Simulation summary

crystal  case  method  remark  result
a-HfO2 (6.7 OH/nm²)  reaction [C4H9S]* + HfCp(OMe)3 → OMe* + [C4H9S]Hf(C5H5)(OMe)2 (HfCp(OMe)3 = (cyclopentadienyl)trimethoxohafnium) at a full inhibitor layer of butanethiol (bound by BuSH + OH* → C4H9S* + H2O; 3.3 per nm²), less one molecule per cell,, 1.19 nm² cell, gas at 10 Pa  transition-state theory on rev-vdW-DF2//r2SCAN+rVV10  not checked against measurements; no saddle was found; one patch of a glass that a learned potential made; the products lie above the transition state; with estimated vibrations  log10 of the net rate per site in s⁻¹, ignoring competing reactions (150 °C) -9.5; log10 of the net rate per site in s⁻¹, ignoring competing reactions (250 °C) -6.9; log10 of the net rate per site in s⁻¹, ignoring competing reactions (350 °C) -5.1
bare Ru(0001)  reaction CoCp2 → C10H9Co* + H* (by C-H scission; CoCp2 = bis(cyclopentadienyl)cobalt) at a full inhibitor layer of (dimethylamino)trimethylsilane (bound by SiMe3(NMe2) → SiC5H14N* + ½ H2; 1.9 per nm²), 1.57 nm² cell, gas at 10 Pa  transition-state theory on optB88-vdW//r2SCAN+rVV10  not checked against measurements; an unconfirmed saddle; assumes that the H is carried off; the inhibitors move aside, over an unknown barrier; with estimated vibrations  log10 of the net rate per site in s⁻¹, ignoring competing reactions (150 °C) 1.7; log10 of the net rate per site in s⁻¹, ignoring competing reactions (250 °C) 1.2; log10 of the net rate per site in s⁻¹, ignoring competing reactions (350 °C) 0.9
dried amorphous SiO2, with strained, exposed Si and 1.4 free OH per nm²  reaction O-H* + Mo(PhEt)2 → O-Mo(PhEt)(PhEt·H)* (Mo(PhEt)2 = bis(ethylbenzene)molybdenum), 1.45 nm² cell, gas at 10 Pa  transition-state theory on optB88-vdW//r2SCAN+rVV10  r2SCAN+rVV10 missed its lab check on sticking probabilities; a lower path may exist; one patch of a glass that a learned potential made; the product can fall back, so it assumes a further step that takes 1 s; the slab has a lower form; with estimated vibrations  log10 of the net rate per site in s⁻¹, ignoring competing reactions (150 °C) -5.6; log10 of the net rate per site in s⁻¹, ignoring competing reactions (250 °C) -6.6; log10 of the net rate per site in s⁻¹, ignoring competing reactions (350 °C) -7.8; log10 of the net rate per site in s⁻¹, ignoring competing reactions (450 °C) -8.7
clean (110) surface of tungsten  reaction [C8H17S]* + MoCl5 → Cl* + [C8H17S]MoCl4 at a full inhibitor layer of 1-octanethiol (bound by OctSH → C8H17S* + ½ H2; 6.1 per nm²), 1.48 nm² cell, gas at 10 Pa  transition-state theory on rev-vdW-DF2//r2SCAN+rVV10  not checked against measurements; a higher saddle may lie on the way; from a constrained structure, not a true saddle; other bonds change too; the adsorbed precursor is ionized, so this holds only at about one per cell; the separated products may be too high; the top may be a constrained point on the way into the layer; with estimated vibrations  log10 of the net rate per site in s⁻¹, ignoring competing reactions (250 °C) -26.2; log10 of the net rate per site in s⁻¹, ignoring competing reactions (400 °C) -20.7; log10 of the net rate per site in s⁻¹, ignoring competing reactions (550 °C) -17.2
bare TiN(100)  reaction LaCp3 → La(C5H5)2* + C5H5* (LaCp3 = tris(cyclopentadienyl)lanthanum) at a full inhibitor layer of butanethiol (bound by BuSH → C4H9S* + ½ H2; 5.6 per nm²), 1.78 nm² cell, gas at 10 Pa  transition-state theory on r2SCAN+rVV10  not checked against measurements; a surface atom is drawn up, over an unknown barrier; from a constrained structure, not a true saddle; its electronic state is in doubt; the final products' energy is unknown; the inhibitors move aside, over an unknown barrier; the reference layer relaxed to a lower form; the top may be a constrained point on the way into the layer; with estimated vibrations  log10 of the net rate per site in s⁻¹, ignoring competing reactions (150 °C) -97.0; log10 of the net rate per site in s⁻¹, ignoring competing reactions (250 °C) -78.7; log10 of the net rate per site in s⁻¹, ignoring competing reactions (350 °C) -66.2
clean (111) surface of copper  reaction Ru(tmm)(CO)3 → Ru(CO)3* + tmm* (Ru(tmm)(CO)3 = tricarbonyl(trimethylenemethane)ruthenium) at a full inhibitor layer of butyltrihydroxysilane (bound by Si(nBu)(OH)3 → SiC4H11O3* + ½ H2; 5.4 per nm²), 1.48 nm² cell, gas at 10 Pa  transition-state theory on r2SCAN+rVV10  not checked against measurements; a surface atom is drawn up, over an unknown barrier; from a constrained structure, not a true saddle; its electronic state is in doubt; the final products' energy is unknown; the reference layer relaxed to a lower form; with estimated vibrations  log10 of the net rate per site in s⁻¹, ignoring competing reactions (150 °C) -46.9; log10 of the net rate per site in s⁻¹, ignoring competing reactions (250 °C) -38.0; log10 of the net rate per site in s⁻¹, ignoring competing reactions (350 °C) -31.9